Q: What does PBE give for Mo3RbS3 [P6_3/m]?
A: The density ρ is 4.75 g/cm^3 and the E_coh is 4.96 eV per atom.

Task: estimate the r2SCAN+U result for TiBeNaCl7 [P-1] (no spin).
Answer: density ρ 1.86 g/cm^3